Compound  Symmetry  System  Functional  Remark  Result
cubic germanium  #227  V_Ge at a 30° Shockley partial, Burgers vector 1/6⟨112⟩, line along ⟨110⟩, glide plane (111), core structure: glide set, with its core atoms paired along the line, one defect per 16.1 Å of line  r²SCAN  this method missed its lab check in Si  defect–dislocation binding energy at midgap EF, q = -1 at the core and q = -2 in the bulk, positive for attraction 1.25 eV; segregation energy to the dislocation for charge state 0, sign chosen so that positive means attraction 1.24 eV; segregation energy to the dislocation for charge state -1, sign chosen so that positive means attraction 1.22 eV; segregation energy to the dislocation for charge state -2, sign chosen so that positive means attraction 1.11 eV
cubic elemental silicon  #227  interstitial oxygen atom at a 30° Shockley partial dislocation, Burgers vector 1/6⟨112⟩, line along ⟨110⟩, glide plane (111), core structure: glide set, with its core atoms paired along the line, one defect per 15.4 Å of line  HSE06 on r2SCAN geometries  the same calculation in r2SCAN missed its lab check; may be wrong, to judge by measurements  segregation energy to the dislocation for charge state 0, sign chosen so that positive means attraction 0.93 eV
Cu  Fm-3m  Re on Cu's site at the 1/2⟨110⟩ 60° dislocation, Burgers vector 1/2⟨110⟩, line along ⟨110⟩, glide plane (111), one defect per 7.6 Å of line  RPBE on PBEsol geometries  the same calculation in r2SCAN missed its lab check  defect–dislocation binding energy, positive for attraction 0.01 eV
cubic molybdenum  #229  substitutional Cu (Mo site) at the 1/2⟨111⟩ dislocation of edge character, Burgers vector 1/2⟨111⟩, line along ⟨112⟩, glide plane (110), one defect per 7.7 Å of line  RPBE on PBEsol geometries  the same calculation in r2SCAN missed its lab check in other metals  defect–dislocation binding energy, positive for attraction 1.05 eV
hexagonal gallium mononitride  #186  substitutional Ni on the Ga site at a pure-screw threading dislocation (b = c), Burgers vector [0001], line along [0001], lowest core structure found, one defect per 10.4 Å of line  HSE06 on r2SCAN geometries  the same calculation in r2SCAN missed its lab check in Si  Eb to the dislocation (Eb > 0 attractive), EF − E_VBM = 1.36 eV 2.67 eV; Eb to the dislocation (Eb > 0 attractive), EF − E_VBM = 3.07 eV 1.49 eV
cubic gallium monoarsenide  #216  substitutional As on the Ga site at the As-core 30° Shockley partial, Burgers vector 1/6⟨112⟩, line along ⟨110⟩, glide plane (111), core structure: glide set, with its core atoms paired along the line, one defect per 16.0 Å of line  dielectric-dependent r2SCAN hybrid on r2SCAN geometries  the same calculation in r2SCAN missed its lab check in Si  defect–dislocation binding energy at midgap EF, q = 0 at the core and q = +1 in the bulk, positive for attraction 0.86 eV
Al  Fm-3m  Ru on Al's site at the 1/2⟨110⟩ edge dislocation, Burgers vector 1/2⟨110⟩, line along ⟨112⟩, glide plane (111), one defect per 9.8 Å of line  r2SCAN on PBEsol geometries  this method missed its lab check  defect–dislocation binding energy, positive for attraction 0.18 eV
SiC  P63mc  C vacancy at the C core of the basal 90° Shockley partial, 4H polytype, Burgers vector 1/3⟨1-100⟩, line along ⟨11-20⟩, glide plane (0001), core structure: glide set, with the double-period reconstruction, one defect per 12.3 Å of line  r²SCAN  this method missed its lab check in Si  Eb to the dislocation (Eb > 0 attractive), EF − E_VBM = 0.48 eV 1.98 eV; Eb to the dislocation (Eb > 0 attractive), EF − E_VBM = 2.4 eV 4.16 eV
W  Im-3m  S on W's site at the 1/2⟨111⟩ edge dislocation, Burgers vector 1/2⟨111⟩, line along ⟨112⟩, glide plane (110), one defect per 7.7 Å of line  GGA-PBEsol  the same calculation in r2SCAN missed its lab check  defect–dislocation binding energy, positive for attraction 2.16 eV
cubic metallic rhodium  #225  substitutional S (Rh site) at the 1/2⟨110⟩ dislocation of 60° character, Burgers vector 1/2⟨110⟩, line along ⟨110⟩, glide plane (111), one defect per 8.0 Å of line  RPBE on PBEsol geometries  the same calculation in r2SCAN missed its lab check in other metals  defect–dislocation binding energy, positive for attraction 0.74 eV